Formula & Space group & Theory & Result \\
\hline
KBaCrCl6 & P-31c & hybrid DFT (HSE06) & maximum absolute local magnetic moment on Cr (atomic-sphere integration) 2.77 μB \\
Ta2MoO6 & P-31m & hybrid DFT (HSE06) & maximum absolute local magnetic moment on Mo (atomic-sphere integration) 1.82 μB; maximum absolute local magnetic moment on Ta (atomic-sphere integration) 0.18 μB \\